Crystal, Space group, Method, Result
Sc6Ru2Li3Ag, I4mm, PBEsol, polycrystalline longitudinal sound velocity 4.527 km s⁻¹; transverse elastic wave velocity in the polycrystal 2.586 km s⁻¹; Debye temperature ΘD from the average sound velocity 321.5 K
VSn₃Se₈, P2/m, r2SCAN, net magnetic moment μ 0.09 μ_B/atom
LaAgCdSb₂, P3m1, r2SCAN, average volume per atom 28.7 Å³/atom
AlNbO₄, Cmmm, LDA, ΔHf -3.22 eV per atom